{"compound": "(001) YbSb2S4 surface", "space_group": "Pnma", "system": "Sb termination above S and S", "method": "r2SCAN", "outer atoms move out from slab middle (Sb) [Å]": -0.20}
{"compound": "(001) stannite Cu2ZnGeTe4 surface", "system": "a half layer of Cu termination above 2 Te", "method": "r²SCAN+rVV10", "surface energy [J/m²]": 0.52}
{"compound": "(110) Ta2B surface", "space_group": "I4/mcm", "system": "Ta termination above 2 B", "method": "r2SCAN", "work function [eV]": 3.16}
{"compound": "β-SiC", "system": "complex formed by Al substituting for Si and B substituting for C (Al(Si)–B(C))", "method": "HSE06", "remark": "Al_Si(0) may not be converged", "binding energy (positive if they attract) (Al_Si(0) + B_C(0) → Al_Si–B_C(0)) [eV]": 1.11}
{"compound": "(0001) P2TeS6 surface", "space_group": "R3", "system": "3 S termination above P, from the bulk band edges", "method": "r²SCAN+rVV10", "ionization potential [eV]": 6.21}
{"compound": "GaAs", "system": "Ti migration by the interstitial mechanism, zinc-blende, charge +2, unpaired electrons: 2", "method": "RPA+ on HSE06's orbitals", "migration barrier (in all three dimensions) [eV]": 1.36}
{"compound": "YV0.75Fe0.25O3", "space_group": "Pnma", "system": "random alloy", "method": "r²SCAN+U", "energy of formation [eV per atom]": -3.18}
{"compound": "cristobalite-type BPO4", "space_group": "I-4", "system": "F on O's site", "method": "r²SCAN with HSE06 band edges", "zero phonon line (hole capture at charge -1) [eV]": 5.25, "relaxation energy (hole capture at charge -1) [eV]": 1.56, "mean phonon energy (hole capture at charge -1) [meV]": 93, "lower bound on the Huang Rhys factor (hole capture at charge -1)": 16.7, "classical barrier to nonradiative capture (hole capture at charge -1) [eV]": 2.19, "emission peak if radiative (hole capture at charge -1) [eV]": 3.70}
{"compound": "1T-VSe2", "system": "dilute Mn solute", "method": "r²SCAN+rVV10", "remark": "it replaces V; with a chemical potential of -2.55 eV for the replaced atom", "heat of solution from its element [eV]": -2.16}
{"compound": "Cu2MoO4", "space_group": "Fddd", "system": "vacant Cu site (Va(Cu))", "method": "r²SCAN with HSE06 band edges", "remark": "further charges may be stable", "unpaired electrons (charge 0)": 1, "unpaired electrons (charge -1)": 0.00}
{"compound": "(110) MgAlON surface", "space_group": "Pca21", "system": "AlN termination above AlN, from the bulk band edges", "method": "r2SCAN", "electron affinity [eV]": 2.35}
{"compound": "MgGeTe2", "space_group": "R-3m", "system": "Ga substituting for Ge (Ga(Ge)), Δμ at the growth limit of lowest defect ΔH_f", "method": "r²SCAN+rVV10 with HSE06 band edges", "remark": "further charges may be stable", "formation energy with Fermi level in mid gap [eV]": 0.45}